First-principles data

Within r2SCAN, Ir (Fm-3m) (under a constant hydrostatic pressure of 4 GPa, in tension along [111], other stresses relaxed, stress and strain counted from the hydrostatic state) (remark: past the first instability in r2SCAN) is found to have a d_min(Ir–Ir) at peak stress (neighbor pairs of the unstrained lattice) of 2.64 Å and a max. Ir-Ir interatomic distance at max. stress (zero-strain neighbor list) of 3.01 Å.